First-principles data

out-diffusion of hydrogen at the (101̄1) face of ruthenium, 1.5 H atoms/nm², from its most stable site up to 2.15 Å deep to that on the surface, no tunneling | RPBE + harmonic transition-state theory on rescaled rev-vdW-DF2 geometries and vibrations (remark: the same calculation in rev-vdW-DF2 missed its lab check) | common logarithm of the first-order rate constant (s⁻¹) at 200 °C: 7.4 | common logarithm of the first-order rate constant (s⁻¹) at 300 °C: 8.4 | common logarithm of the first-order rate constant (s⁻¹) at 400 °C: 9.1
outward hopping of H atoms at the stepped (211) facet of Ir, the most weakly bound atom of an adsorbed layer of 15.1 H atoms/nm² (11 per cell), with the others left on the surface, from its most stable site up to 2.15 Å deep to that on the surface, no tunneling | RPBE + harmonic transition-state theory on rescaled rev-vdW-DF2 geometries and vibrations (remark: not checked against measurements; a lower route may have been missed; almost no barrier, so only a formal rate) | common logarithm of the first-order rate constant (s⁻¹) at 200 °C: 12.6 | common logarithm of the first-order rate constant (s⁻¹) at 300 °C: 12.7 | common logarithm of the first-order rate constant (s⁻¹) at 400 °C: 12.8